(001)-oriented Ga12Mg surface [Im-3], film 7.7 angstroms in thickness by GGA-PBEsol -> work function φ 4.05 eV
rhombohedral perovskite AlBiO3, Al-site vanadium, doped with 12.5% vanadium by r²SCAN (remark: doubtful: the run may have ended in a false, metastable or unconverged electronic or spin state) -> calculated largest spacing between adjacent energy levels near the Fermi level 1.972 eV, calculated HOMO-LUMO energy gap ΔEHL 0.000 eV
Fe4NbB2, film with its surfaces parallel to the (100) planes, film thickness ~8 Å, plane indexed on the ordered lattice, Os replacing the outermost Fe atoms by GGA-PBEsol -> average nearest-neighbor distance 2.065 Å, separation of the outermost nuclei along the surface normal 7.095 Å, minimum distance d_min from a substitution site to any atom in the rest of the slab 2.086 Å
(10-10)-oriented Cu4Ti3Si2 surface [P-62m], film 15.7 angstroms in thickness by r²SCAN -> density of states N(E) averaged over approximately EF ± 0.2 eV 0.536 states/eV per atom
NiCo3 [P63/mmc], Ni-site W, substitution level 1/6 by MS0 (remark: doubtful: it includes the strain energy of another functional's geometry) -> energy of substitution 1.07 eV
(001)-oriented zinc diarsenide surface [P43212], film 4.8 angstroms in thickness by r²SCAN -> surface energy per unit area 0.44 J m⁻²
AuCuSeS3 [P21/m] by HSE -> cell parameter a 4.691 Å, b-axis length 6.981 Å, cell parameter along the c axis 7.764 Å, ρ 5.737 g/cm3, average nearest-neighbor distance 2.233 Å, conventional-cell β 97.25 degrees
NiErC2 [Amm2] by HISS -> calculated band-gap energy 0.00 eV
(100)-oriented Ni5Co surface [Cmmm], film 10.4 angstroms in thickness by optB88-vdW -> density of states N(E) averaged over approximately EF ± 0.2 eV 1.399 states/eV per atom, spin polarization near the Fermi level -80.78 %, maximum local spin moment 1.881 μ_B
NbBSe [R-3m] by rev-vdW-DF2 (remark: doubtful) -> density of states N(E) averaged over approximately EF ± 0.4 eV 0.206 states/eV per atom
Sn2Pt3SeS9 [Cm], two-dimensional crystal, thickness of 2 layers by HSE06+D3(BJ) (remark: doubtful) -> electron affinity 4.60 eV
zinc blende magnesium selenide [F-43m], Mg-site Hf, substitution level 1/27 by r2SCAN+rVV10 (remark: doubtful: it includes the strain energy of another functional's geometry) -> energy of substitution 3.24 eV
Fe2Co5Ni4Pd [C2/m] by EAM (force field) -> volume 11.5 Å3/atom
Rb2PdH4 [P42/mnm], (100) surface, 11.6 Å film by GGA-PBEsol -> surface energy per unit area 0.20 J m⁻²
double perovskite PtNiLa2O6 by GGA-PBEsol -> ΔHf -2.14 eV per atom
Al2PAs [I-42d], (110) surface, 3.9 Å film by MACE-MPA-0 (machine-learned potential) -> surface energy per unit area 0.68 J m⁻²